When the (100) face of ThGaSi (I-4m2) (film 4.2 angstroms in thickness) is calculated with r²SCAN (remark: doubtful), the DOS within ~0.2 eV of E<sub>F</sub> is 0.256 states/eV per atom.